First-principles data

Crystal & Space group & System & Functional & Remark & Total spin moment per cell [Bohr magnetons] \\
\hline
Ga4Al2PSb5 & P3m1 & Ge substituting for Ga (site 4 of 4), 1 in 12 & r²SCAN & doubtful: two programs disagree under PBEsol & 0.359 \\